DFT results

At the HSE06 level, Pt4GeSi (P4/mmm) shows a density of states within about 0.2 eV of the Fermi level of 0.202 states/eV per atom, a shear modulus (Hill average) of 72.16 GPa, a Young's modulus (Hill average) of 194.5 GPa, an elastic constant C11 of 299.7 GPa, an elastic constant C12 of 214.0 GPa and an elastic constant C13 of 159.9 GPa.
According to HSE06, In₂Ag₂SnSb (No. 99) has a density of states within about 0.2 eV of the Fermi level of 0.304 states/eV per atom.
According to r2SCAN+D3(BJ), AuPt₃ (No. 139) has a density of states within about 0.2 eV of the Fermi level of 1.304 states/eV per atom and a mean Fermi velocity of 3.304 10⁵ m/s.
At the HSE06 level, HfAuAl (No. 187) shows a density of states within about 0.2 eV of the Fermi level of 0.364 states/eV per atom, a mean Fermi velocity of 6.705 10⁵ m/s, a shear modulus (Hill average) of 76.02 GPa, a Young's modulus (Hill average) of 193.6 GPa, an elastic constant C11 of 265.2 GPa and an elastic constant C12 of 103.4 GPa.
According to HSE06, VNbMo₄ (No. 164) (remark: doubtful) has a density of states within about 0.2 eV of the Fermi level of 0.455 states/eV per atom.
According to SCAN+rVV10, Nb2ZnC (P63/mmc) (+2% biaxial strain in the (10-10) plane, other dimensions held) has a density of states within about 0.2 eV of the Fermi level of 0.351 states/eV per atom.
At the r2SCAN+rVV10 level, NbTiGe (No. 139) (in the NbNiGe lattice) shows a density of states within about 0.2 eV of the Fermi level of 0.713 states/eV per atom.
According to r2SCAN, LaBiRuAlO₆ (No. 146) (pressure: 3 GPa) has a density of states within about 0.2 eV of the Fermi level of 0.404 states/eV per atom, a spin polarisation near the Fermi level of -99.89 % and a largest spin moment on one atom of 0.648 μB.